Computed values

DD-RSH-CAM predicts that a Cr dopant on an Al site in Al4Sb3As (space group P-43m, cubic) (ordered alloy) (remark: spin-orbit coupling matters here, and is left out; less sure for a partly filled d or f shell; this method missed its lab check) has an acceptor level (1−/0) above E_v of 0.49 eV and an acceptor level (1−/0) below E_c of 0.98 eV.
HSE06 hybrid DFT gives a substitutional Al impurity complexed with a substitutional Al impurity in Si (N↑ − N↓ equivalent to 0 μB at q = 0 and 1 μB at q = -1) an acceptor level (1−/0) above E_v of 0.47 eV and an acceptor level (1−/0) below E_c of 0.66 eV.
HSE06 + a hydrogenic model with r2SCAN's band mass gives Br on P's site in In4AsP3 (space group P-43m) (an ordered alloy) a double donor level (1+/2+) above E_v of 1.12 eV, a double donor level (1+/2+) below E_c of 0.03 eV, a donor level (0/1+) above E_v of 1.15 eV and a donor level (0/1+) below E_c of 0.00 eV.
DD-r2SCAN predicts that a Cu dopant on a Ga site complexed with antisite As on the Ga sublattice in GaAs (lowest-energy structure taken separately for each charge) has a donor level (0/1+) above E_v of 0.11 eV, a pressure coefficient of ε(+1/0) − E_V of -5 meV/GPa and a pressure coefficient of E_C − ε(+1/0) of 119 meV/GPa.
DD-r2SCAN predicts that a Co dopant on a B site in c-BN (N↑ − N↓ equivalent to 1 μB at q = +1 and 2 μB at q = 0) has a donor level (0/1+) above E_v of 1.24 eV and a donor level (0/1+) below E_c of 5.44 eV.
r2SCAN with HSE06 band edges gives interstitial Ru in Al8SbAs7 (space group F-43m, cubic) (ordered alloy) (remark: a lower state may be missing; less sure for a partly filled d or f shell) a double donor level (1+/2+) above E_v of 0.44 eV, a double donor level (1+/2+) below E_c of 1.21 eV, a donor level (0/1+) above E_v of 0.89 eV and a donor level (0/1+) below E_c of 0.76 eV.
DD-r2SCAN gives an O vacancy complexed with a C dopant on an O site in alpha-Al2O3 (space group R-3c, rhombohedral) (total magnetization (μB): 1 for q = +1, 0 for q = 0, metastable minimum for q = +1) a donor level (0/1+) above E_v of 5.21 eV and a donor level (0/1+) below E_c of 4.94 eV.
r2SCAN meta-GGA predicts that amorphous HfO2 with one added Ag atom (averaged over the lowest-energy site in each cell) (remark: not checked against measurements; a learned potential made the glass; charge or spin leaves the guest in some cells) has a double donor level (1+/2+) above E_v of 0.22 eV.
HSE06 on r2SCAN geometries gives amorphous Y2O3 with one added Ni atom (averaged over the lowest-energy site in each cell) (remark: not checked against measurements; a learned potential made the glass; charge or spin leaves the guest in some cells; an electronic state is unsure) an acceptor level (1−/0) above E_v of 4.53 eV.
DD-r2SCAN gives a Sn dopant on a Si site complexed with a Ge dopant on a Si site in quartz (SiO2) (space group P3_221, trigonal) (N↑ − N↓ equivalent to 0 μB at q = 0 and 1 μB at q = -1) (remark: the same atoms are lower as another defect) an acceptor level (1−/0) above E_v of 7.94 eV and an acceptor level (1−/0) below E_c of 2.64 eV.
r2SCAN meta-GGA predicts that amorphous GeSe with one added W atom (averaged over the lowest-energy site in each cell) (remark: not checked against measurements; a learned potential made the glass) has a transition level (1+/3+) above E_v of 0.12 eV and a donor level (0/1+) above E_v of 0.40 eV.
HSE06 hybrid DFT gives a Hf dopant on an Al site complexed with a B dopant on an Al site in AlN (lowest-energy structure taken separately for each charge) (remark: the spin is unsure; not checked against measurements) an acceptor level (1−/0) above E_v of 5.07 eV, a pressure coefficient of ε(0/-1) − E_V of 44 meV/GPa and a pressure coefficient of E_C − ε(0/-1) of 0 meV/GPa.
r2SCAN+rVV10 on r2SCAN geometries gives an extra Fe atom in amorphous HfO2 (mean over cells' lowest sites) (remark: not checked against measurements; a learned potential made the glass; charge or spin leaves the guest in some cells) a donor level (0/1+) above E_v of 3.47 eV and an acceptor level (1−/0) above E_v of 3.84 eV.
DD-r2SCAN gives interstitial H in GaP (total magnetization (μB): 1 for q = 0, 0 for q = -1, metastable minimum for q = 0) (remark: one charge is never the lowest (negative U)) an acceptor level (1−/0) above E_v of 0.77 eV and an acceptor level (1−/0) below E_c of 1.58 eV.
DD-RSH-CAM predicts that a Li dopant on a Ga site in GaAl3P4 (space group P-43m, cubic) (ordered alloy) (remark: a charge may not be stable) has a transition level (0/4+) above E_v of 0.27 eV and a transition level (0/4+) below E_c of 2.19 eV.
DD-RSH-CAM gives a W dopant on a Ba site in rhombohedral BaTiO3 (remark: spin-orbit coupling matters here, and is left out; less sure for a partly filled d or f shell) a transition level (3+/4+) above E_v of 3.40 eV, a transition level (3+/4+) below E_c of 1.79 eV, a triple donor level (2+/3+) above E_v of 3.72 eV and a triple donor level (2+/3+) below E_c of 1.47 eV.
DD-RSH-CAM gives a Sc dopant on a Zn site in ZnTe (remark: spin-orbit coupling matters here, and is left out; less sure for a partly filled d or f shell; this method missed its lab check) a donor level (0/1+) above E_v of 1.98 eV, a donor level (0/1+) below E_c of 0.83 eV, an acceptor level (1−/0) above E_v of 2.54 eV and an acceptor level (1−/0) below E_c of 0.27 eV.
r2SCAN meta-GGA predicts that a Sr dopant on a La site complexed with a F dopant on an O site in hexagonal La2O3 (space group P-3m1, trigonal) (lowest-energy structure taken separately for each charge) (remark: the pair may not be bound; its two charges lie on unlike sites or axes; one charge would lose its carrier to a band; not checked against measurements) has a transition level (2−/0) above E_v of 4.33 eV, a pressure coefficient of ε(0/-2) − E_V of 8 meV/GPa and a pressure coefficient of E_C − ε(0/-2) of -7 meV/GPa.
DD-RSH-CAM gives interstitial Ta in cristobalite-like GeSe2 (space group I-42d) (remark: a lower state may be missing; spin-orbit coupling matters here, and is left out; less sure for a partly filled d or f shell; this method missed its lab check) a triple donor level (2+/3+) above E_v of 0.61 eV, a triple donor level (2+/3+) below E_c of 2.24 eV, a transition level (2−/0) above E_v of 1.93 eV and a transition level (2−/0) below E_c of 0.92 eV.
dielectric-dependent range-separated hybrid r2SCAN predicts that Mo adsorbed on free-standing single-layer MoSi2N4 (remark: such values missed their lab check) has a donor level (0/1+) above E_v of 1.33 eV, a donor level (0/1+) below E_c of 1.52 eV and a vacuum-aligned ε(+1/0) of -4.70 eV.
DD-r2SCAN predicts that a Cl dopant on an O site complexed with a C dopant on an O site in m-ZrO2 (lowest-energy structure taken separately for each charge) (remark: not checked against measurements) has a double acceptor level (2−/1−) above E_v of 5.52 eV, a pressure coefficient of ε(-1/-2) − E_V of -80 meV/GPa and a pressure coefficient of E_C − ε(-1/-2) of 81 meV/GPa.
DD-r2SCAN gives a Na dopant on a Ca site in fluorite CaF2 (N↑ − N↓ equivalent to 2 μB at q = +1 and 1 μB at q = 0) a donor level (0/1+) above E_v of 2.70 eV and a donor level (0/1+) below E_c of 10.06 eV.
r2SCAN with HSE06 band edges gives a Pb dopant on a Ti site in cubic SrTiO3 (space group Pm-3m, cubic) (remark: spin-orbit coupling matters here, and is left out; a charge may not be stable; the host's gap is unsure) a transition level (2−/0) above E_v of 3.11 eV and a transition level (2−/0) below E_c of 0.22 eV.
HSE06 hybrid DFT predicts that interstitial N in B-Ta2O5 (remark: a lower state may be missing; an unsure finite-size correction; the host's gap is unsure; this method missed its lab check) has a transition level (3+/5+) above E_v of 1.69 eV and a transition level (3+/5+) below E_c of 3.06 eV.